Calculated properties

gaseous Ga2Br6, derived from the crystal (space group P21/c, 2 formula units per primitive cell) by rev-vdW-DF2 -> lowest harmonic vibrational wavenumber 1 cm⁻¹
gaseous Os(C6H8)(C6H6) (C6H8 has SMILES C1=CCCC=C1), from the crystal with space group P212121, 4 formula units per primitive cell, hypothetical packing copied from the Ru analogue by rev-vdW-DF2 -> lowest harmonic vibrational wavenumber 31 cm⁻¹
gaseous MnC8H28N2Si4, the monomer of Mn2(C4H14NSi2)4 (C4H14NSi2 has SMILES C[SiH](C)[N-][SiH](C)C), from the crystal, s.g. P-1, 1 f.u./primitive cell by rev-vdW-DF2 (remark: the crystal's bond lengths may be wrong, to judge by measurements) -> lowest harmonic vibrational wavenumber 6 cm⁻¹
gaseous HfC10H27N3Si, the monomer of Hf2(C6H15NSi)2(NMe2)4 (C6H15NSi has SMILES CC(C)(C)[Si](C)(C)[N-2]), from the crystal with space group P21/c, 2 formula units per primitive cell by rev-vdW-DF2 -> lowest harmonic vibrational wavenumber 0 cm⁻¹
gaseous Cu(thd)2, derived from the crystal (space group P21/c, 2 formula units per primitive cell) by rev-vdW-DF2 -> lowest harmonic vibrational wavenumber 7 cm⁻¹